Computed values

Ta3Nb3C2N [P3] / PET-MAD-S 1.6 (machine-learned potential) / transverse speed of sound in a polycrystal: 2.939 km/s / elastic Debye temperature: 408.8 K
HfZrTi$_2$N$_4$O$_2$ [#1] / SevenNet-l3i5 (machine-learned potential) / transverse speed of sound in a polycrystal: 3.538 km/s / elastic Debye temperature: 518.8 K
SnGeSi6O16 [C2/m] / SevenNet-0+D3(BJ) (machine-learned potential) / transverse speed of sound in a polycrystal: 5.712 km/s / elastic Debye temperature: 920.3 K